Cu2Zn7 (P-31m) / DFT-r2SCAN / colour CIELAB (L*) 92 / colour CIELAB (a*) 0.00 / colour CIELAB (b*) 0.00 / colour CIELAB (C*) 0.00
hexagonal NdCuSn (P6<sub>3</sub>mc) / DFT-r2SCAN / nearest neighbours (Cu–Sn) 2.70 Å / nearest neighbours (Nd–Cu) 3.03 Å